Simulation summary

[LAK on r2SCAN geometries] amorphous InGaZnO_x (In/Ga/Zn molar ratio 1/3/6), Zn atom (neighbours O at 1.83 and 1.87 Å; nearest metal Ga at 2.62 Å; 2.04 Å from the defect) at an O vacancy holding one H (charge 0; as H on metal; the missing O was bonded to 2 Ga and 2 Zn; nearest metals Zn at 2.0 Å, Zn at 2.1 Å, Ga at 2.1 Å, Ga at 2.3 Å and Zn at 3.1 Å) (remark: a learned potential made the glass; this form is never the stable one in HSE06): net s spin on the atom (in its PAW sphere) = 0.039 electrons, net p spin on the atom (in its PAW sphere) = 0.063 electrons, net d spin on the atom (in its PAW sphere) = 0.024 electrons
[hybrid DFT (HSE06)] zinc-blende gallium(III) arsenide (F-43m), Rh_i, net spin 2 μB at charge +1 and 1 μB at charge 0: mass-weighted displacement ΔQ between the charge states (+1/0) = 3.94 amu^½ Å, largest displacement of an atom between the charge states (+1/0) = 0.21 Å
[rev-vdW-DF2] H loss from SiH4* to give SiH3* and H* on the Si-terminated (110) facet of Mo3Si already carrying 8.9 Cl adatoms per nm², 1.35 nm² cell (remark: this method missed its lab check on clean surfaces' barriers; the layer rearranges into a higher form than its reference, and a lower one may exist; it binds differently on the clean surface): energy of the transition state less that on the clean surface, both relative to the gas = 2.10 eV
[B3LYP-D4/C-PCM] aqueous cleavage of the Si-O bond of Si(OH)2-O in the ring Si(OH)2O(SiH2O)4 (a cluster model of SiO2) by HF with H3PO4, 3 further explicit waters, etchant at 1 mol/L, its parts already together, associative path (remark: this method missed its lab check): Gibbs energy rise at 25 °C (between the two points that set ωB97M-V's barrier) = 47.6 kJ/mol
[LAK on r2SCAN geometries] amorphous InGaZnO_x (In/Ga/Zn molar ratio 1/3/2), O atom (bonded to 1 In and 2 Ga; 2.55 Å from the defect) at an O vacancy with one H 2.1 Å away (charge -1; as H on metal; the missing O was bonded to 1 In, 1 Ga and 1 Zn; the metals nearest to the vacant site are Zn at 1.5 Å, Ga at 1.6 Å, In at 2.4 Å, Ga at 3.1 Å and Zn at 3.3 Å) (remark: such values missed their lab check; a learned potential made the glass; the structure isn't a minimum in HSE06; metals trap two of the electrons, and in HSE06 such forms are almost never as stable as charge +1): quadrupole coupling C_Q of ¹⁷O = 5.18 MHz
[RPBE on r2SCAN geometries] ruthenium monosilicide (RuSi) (Pm-3m), V solute, rich limits set by the pure elements or spontaneous vacancies, ignoring other compounds (remark: the same calculation in r2SCAN missed its lab check; the lone guest isn't fully relaxed; this route is in doubt): equilibrium activation energy of diffusion by Ru vacancies, from its most stable site (Ru-rich) = 4.40 eV, equilibrium activation energy of diffusion by Ru vacancies, from its most stable site (Si-rich) = 3.72 eV
[DFT (r2SCAN)] diamond cubic elemental silicon (Fd-3m), Sn_Si-Zn_Si associate, in its lowest form at each charge: lowest principal value of the elastic dipole (positive if it expands the crystal) (charge -2, Fermi level at the valence band top) = 6.9 eV, middle principal value of the elastic dipole (positive if it expands the crystal) (charge -2, Fermi level at the valence band top) = 7.8 eV, highest principal value of the elastic dipole (positive if it expands the crystal) (charge -2, Fermi level at the valence band top) = 7.8 eV
[G0W0@ωB97X-D3(BJ)//ωB97X-D3(BJ)] gaseous HfOI2, name: diiodooxohafnium (remark: not checked against measurements): binding energy of occupied level 7 (counted from the highest, with levels of like energy grouped) = 12.2 eV, binding energy of occupied level 8 (counted from the highest, with levels of like energy grouped) = 21.1 eV, binding energy of occupied level 9 (counted from the highest, with levels of like energy grouped) = 26.8 eV
[hybrid DFT (HSE06)] alpha-quartz silicon dioxide, C_O-P_Si associate, net spin 0 μB at charge +3 and 1 μB at charge +2 (remark: one charge is never the lowest (negative U); the pair isn't bound at some charges; an unsure charge correction; such energies were too low in their lab check): vertical emission energy if radiative (electron capture at charge +3) = 3.61 eV, vertical photoionization energy (hole release from charge +3) = 4.22 eV
[HSE06-D3(BJ)//r2SCAN+rVV10] CoCl2 (10-14) with one CoCl2 unit added, reaction Co(HCOO)* + Cl* + HCOOH(g) → Co(HCOO)2* + HCl(g) at the added Co atom (originally bonded to 4 Cl), 1.49 nm² cell (remark: not checked against measurements): reaction energy of the ligand's uptake = -0.04 eV
[rev-vdW-DF2] AlH2(acac) adsorbed on Al/Cu-terminated θ-CuAl2(101), acac: acetylacetonate: shortest bond from adsorbate Al to surface Cu = 2.48 Å, shortest bond from adsorbate Al to surface Al = 3.05 Å, shortest bond from adsorbate C to surface Al = 2.11 Å, shortest bond from adsorbate O to surface Al = 1.92 Å, shortest bond from adsorbate H to surface Cu = 1.60 Å, longest C-C bond length within the adsorbate = 1.52 Å
[one-shot HSE06 on r2SCAN+rVV10 orbitals and geometries] m-ZrO2 (-111) slab in vacuum (P21/c, 6 cation layers), bare, doped with 1 La for Zr and 1 F for O per 44 Å² cell, dopants in the second cation layer (remark: not checked against measurements): solution energy (taking up hexagonal La2O3 and HF and giving off monoclinic ZrO2 and H2O) = -0.059 eV per La
[LAK on r2SCAN geometries] amorphous indium zinc oxide with an atomic In:Zn ratio of 2:1, O atom (bonded to 3 In and 1 Zn; 3.06 Å from the defect) at interstitial H (charge -1; as H on metal; nearest metals In at 1.8 Å, In at 1.9 Å, Zn at 2.9 Å, In at 3.0 Å and In at 3.2 Å) (remark: such values missed their lab check; a learned potential made the glass; usually not the lowest form at this charge; the sign means little, as η is near 1): quadrupole coupling C_Q of ¹⁷O = 1.34 MHz
[binary-encounter-Bethe (BEB) theory on G0W0 levels//ωB97X-D3(BJ)] gaseous Ti(OMe)4, name: tetramethoxotitanium (remark: not checked against measurements): total electron-impact ionization cross section at 12 eV = 0.838 Å², total electron-impact ionization cross section at 15 eV = 2.75 Å², total electron-impact ionization cross section at 20 eV = 7.67 Å², total electron-impact ionization cross section at 30 eV = 14.9 Å², total electron-impact ionization cross section at 50 eV = 21.4 Å², total electron-impact ionization cross section at 70 eV = 23.3 Å²
[PBE0-D3(BJ)/SMD//B3LYP-D4] Ge wet-etch step modeled by Ge-Ge cleavage of the GeH2(GeH3)-GeH3 cluster with HF in water, no further explicit waters, etchant at 1 mol/L, direct path with no adduct (remark: this method missed its lab check; ωB97M-V's barriers for Ge and SiGe are far above those from measured etch rates): Gibbs energy barrier at 25 °C (largest rise from the reactants or any minimum reached first) = 193.9 kJ/mol, log10 of the Eyring rate per bond in s⁻¹ (25 °C, 1 mol/L of etchant) = -21.2
[r2SCAN on r2SCAN+rVV10 geometries] monoclinic ZrO2(-111) hydroxylated to 4.5 bridged OH groups/nm², Zr atom (in Br3Zr; bonded to 3 Br, and to 3 O of the surface) of the adsorbed product of the step O-H* + ZrBr4 → O-ZrBr3* + HBr, coverage 0.75 per nm² (remark: the product may have lower forms): Bader charge of Zr (ground state) = 2.43 e, Bader charge of Zr (with the core hole, counting its charge) = 2.36 e, adsorbate's gain of Bader electrons with the core hole (which overstates the charge transfer) = 0.53